Simulation summary

Pb3MgSe4 (space group R-3m), +1.5% uniaxial strain along [1-100], other dimensions held | GFN1-xTB (tight binding) | energy relative to the unstrained cell 1.906 meV/atom | uniaxial stress, positive in tension 1.634 GPa
ScIrCoGe (space group F-43m), on the lattice of ScIrCoSn | v2-sregTM | calculated band gap 0.00 eV